First-principles data

[RPBE ΔSCF on r2SCAN+rVV10 geometries] TiN(111), with a full layer of NH in the places of the next N, O atom (in CO2; bonded to C, and to 3 Ti of the surface) of reacted CO2 (turned into CHNO2 (with NH from the slab, on Ti)), coverage 1.08 per nm² (remark: not checked against measurements; an idealized termination; other products may be lower): ΔBE(O 1s) vs. O bonded to C in CO2(g) (adsorbate-free surface work function Φ added) = -7.41 eV
[PBEsol ΔSCF on HSE06 geometries] amorphous HfO2 on amorphous SiO2, O atom (bonded to 1 Si at 1.62 Å and 1 Hf at 1.98 Å with an angle of 130°; 2.4 Å from the defect's centre; 1.5 Å into the amorphous SiO2 from the interface) at interstitial H (charge -1; 1.5 Å into the amorphous SiO2 from the interface) in a stack (remark: atoms' shifts narrowly missed their lab check; one small model of the interface; includes this model's interface dipole): O 1s binding energy shift relative to the average inside the defect-free amorphous HfO2 = -0.31 eV, O 1s initial-state shift with respect to the average binding energy in the interior of the amorphous HfO2 without the defect = -1.05 eV, core-hole relaxation contribution to the O 1s chemical shift vs. the defect-free a-HfO2 interior average = 0.74 eV
[RPBE ΔSCF on r2SCAN+rVV10 geometries] (2×2)-O_fcc/Ir(111) at θ_O = 0.25, O atom (bonded to C; one of 2 alike) of intact adsorbed CoCp(CO)2, surface concentration Γ = 0.98 nm⁻² (remark: not checked against measurements; at best metastable, as a reacted form is lower; a bond of the surface opens): EB(O 1s) plus adsorbate-free surface work function, minus EB of O bonded to C in gaseous CoCp(CO)2 = -2.27 eV
[LAK ΔSCF on r2SCAN geometries] In-Ga-O in the amorphous phase (In:Ga at. ratio 1:5), O atom (neighbours Ga at 1.90 Å (which has 5 O), Ga at 1.91 Å (4 O), Ga at 1.92 Å (3 O); 2.62 Å from the defect) at an O vacancy holding one H (charge +1; as H on metal; the missing O was bonded to 1 In and 2 Ga; nearest metals Ga at 1.8 Å, In at 2.3 Å, Ga at 3.0 Å, Ga at 3.6 Å and Ga at 3.7 Å) (remark: not checked against measurements; a learned potential made the glass; includes a lasting rearrangement of the glass; without the cell's charged background, about 0.2 eV higher per unit of positive charge): core-electron binding energy shift ΔCEBE of O 1s from the O mean in the defect-free film = 0.24 eV
[HSE06 ΔSCF on r2SCAN geometries] In-Zn-O in the amorphous phase (In:Zn at. ratio 5:1), O atom (neighbours Zn at 1.97 Å (which has 4 O), In at 2.23 Å (5 O), In at 2.27 Å (5 O), In at 2.33 Å (6 O); 2.8 Å from the defect) at interstitial H (charge -1; as H on metal; nearest metals In at 1.7 Å, In at 1.8 Å, In at 2.7 Å, Zn at 3.4 Å and Zn at 3.6 Å) (remark: not checked against measurements; a learned potential made the glass; usually not the lowest form at this charge; without the cell's charged background, about 0.2 eV higher per unit of positive charge): core-electron binding energy shift ΔCEBE of O 1s from the O mean in the defect-free film = -0.47 eV
[PBEsol ΔSCF on r2SCAN+rVV10 geometries] bare wurtzite ZnO(10-10) surface, O atom (bonded to H and C; donating an H bond to O) of intact adsorbed HCOOH, surface concentration Γ = 0.75 nm⁻² (remark: not checked against measurements; at best metastable, as a reacted form is lower): O 1s BE shift (ref. O bound to H and C in HCOOH gas) = -2.85 eV
[PBEsol ΔSCF on r2SCAN+rVV10 geometries] bare Ti(0001) surface, O atom (in CO; bonded to C, and to 3 Ti of the surface) of the adsorbed product of the step CoCp(CO)2 → Co(C5H5)(CO)* + CO*, surface concentration Γ = 0.84 nm⁻² (remark: not checked against measurements; the product may have lower forms): EB(O 1s) plus adsorbate-free surface work function, minus EB of O bonded to C in gaseous CoCp(CO)2 = -2.02 eV
[HSE06 ΔSCF on r2SCAN geometries] non-crystalline In–Ga–Zn oxide with [In]:[Ga]:[Zn] = 5:1:3, O atom (neighbours Zn at 1.96 Å (which has 3 O), Zn at 2.05 Å (5 O), In at 2.13 Å (6 O), In at 2.28 Å (5 O); 2.53 Å from the defect) at an O vacancy with one H 3.0 Å away (charge -1; as H on metal; the missing O was bonded to 1 Ga and 2 Zn; the metals nearest to the vacant site are Ga at 1.6 Å, Zn at 1.7 Å, Zn at 2.0 Å, Zn at 3.0 Å and Zn at 3.2 Å) (remark: not checked against measurements; a learned potential made the glass; it may ionize in a larger cell; metals trap two of the electrons, and in HSE06 such forms are almost never as stable as charge +1; without the cell's charged background, about 0.2 eV higher per unit of positive charge): core-electron binding energy shift ΔCEBE of O 1s from the O mean in the defect-free film = -0.66 eV